DFT results

V2Ru3Ir3 (Pm) by r2SCAN+SOC -> density of states within about 0.4 eV of the Fermi level 0.931 states/eV per atom